First-principles data

compound; symmetry; method; remark; result; measured
HfGeSi2O8; #156; DFT (r2SCAN); -; "density 2.911 g/cm³; mean distance to the nearest neighbour 1.653 Å; lattice constant a 5.557 Å; lattice constant c 9.284 Å; mean distance from the Hf site to its 4 nearest neighbours 1.906 Å"; -
Pb2ZrRuO6; Fm-3m; DFT (PBEsol); -; "density 8.978 g/cm³; mean distance to the nearest neighbour 2.144 Å; lattice constant a 8.041 Å; mean distance from the Pb site to its 12 nearest neighbours 2.843 Å"; -
IrTe2; Pnnm; DFT (PBEsol); -; "density 10.38 g/cm³; mean distance to the nearest neighbour 2.659 Å; lattice constant a 5.457 Å; lattice constant b 6.403 Å; lattice constant c 4.095 Å; mean distance from the Ir site to its 6 nearest neighbours 2.663 Å"; IrTe2 (P-3m1): density 10.3 g/cm³ (X-ray density)
ScPbPBr2; #187; r2SCAN+rVV10; -; "density 4.031 g/cm³; mean distance to the nearest neighbour 2.828 Å; lattice constant a 4.256 Å; lattice constant c 11.63 Å; mean distance from the Br site to its 3 nearest neighbours 3.075 Å"; -
AuAg2Sb; P3m1; DFT (PBE); -; "density 10.90 g/cm³; mean distance to the nearest neighbour 2.935 Å; lattice constant a 3.134 Å; lattice constant c 9.575 Å; mean distance from the Sb site to its 12 nearest neighbours 3.127 Å"; -
SrAsFeMnO6; #146; DFT (PBE); not the ground state; "density 4.984 g/cm³; mean distance to the nearest neighbour 1.951 Å; lattice constant a 5.542 Å; lattice constant c 13.88 Å; mean distance from the As site to its 6 nearest neighbours 2.305 Å"; -
W2MoCrC4; #8; DFT (r2SCAN); -; "density 11.76 g/cm³; mean distance to the nearest neighbour 2.141 Å; lattice constant a 5.763 Å; lattice constant b 11.13 Å; lattice constant c 5.741 Å; β of the conventional cell 120.1 °"; -
Ti2ZrS3Se3; P3m1; PBE+D3(BJ); -; "density 4.694 g/cm³; mean distance to the nearest neighbour 2.519 Å; lattice constant a 3.513 Å; lattice constant c 17.22 Å; mean distance from the Ti site to its 6 nearest neighbours 2.496 Å"; -
VBr2; #164; PBE+D3(BJ); not the ground state; "density 4.693 g/cm³; mean distance to the nearest neighbour 2.620 Å; lattice constant a 3.782 Å; lattice constant c 6.020 Å; mean distance from the Br site to its 3 nearest neighbours 2.620 Å"; density 4.58 g/cm³ (298 K), a = 3.768, c = 6.18 Å (CdI2 type)
ZnS; P63/mmc; DFT (r2SCAN); -; "density 4.929 g/cm³; mean distance to the nearest neighbour 2.541 Å; lattice constant a 3.592 Å; lattice constant c 5.876 Å; shortest distance from Zn to another atom 2.541 Å"; ZnS (phase not stated): density 4.08 g/cm³
PbCdS2O6; #6; DFT (PBEsol); -; "density 5.919 g/cm³; mean distance to the nearest neighbour 1.731 Å; lattice constant a 4.363 Å; lattice constant b 5.235 Å; lattice constant c 6.210 Å; β of the conventional cell 108.4 °"; -
HfZrGeO6; P3m1; DFT (r2SCAN); -; "density 7.899 g/cm³; mean distance to the nearest neighbour 2.087 Å; lattice constant a 3.537 Å; lattice constant c 8.504 Å; mean distance from the Ge site to its 8 nearest neighbours 2.087 Å"; -